First-principles data

Compound, Symmetry, Method, Remark, Result
V36Rh17SiC18, P-6m2, r2SCAN meta-GGA, -, cell volume per atom 11.4 Å³/atom
TbNbO4, P2/c, HSE06 hybrid DFT, 4f levels left out, computed minimum vertical gap between the valence and conduction bands 5.33 eV; computed band gap in the presence of spin-orbit coupling 4.95 eV